Computed values

Crystal	System	Theory	B-H distance in the transition state (breaking bond) [Å]	Magnitude of the transition state's imaginary frequency (rigid slab) [cm-1]	Net Bader charge on the adsorbate in the transition state [e]
BH3* dissociation to BH2* + H* on N(CH3)2/Mo(321) with 3.6 N(CH3)2 species/nm²	A = 1.11 nm²	rev-vdW-DF2	1.67	495	-0.97